Simulation summary

1. Cs2NaCuCl6 (cesium sodium copper chloride) (space group Fm-3m): r2SCAN+rVV10 field gradient Vzz (Cs) -0.013 ×10²¹ V/m², field gradient's asymmetry (Cs) 0.00, quadrupole coupling size (Cs) 0.0011 MHz, highest NQR line (Cs) 0.0002 MHz, field gradient Vzz (Na) 0.00 ×10²¹ V/m², field gradient Vzz (Cu) 0.02 ×10²¹ V/m²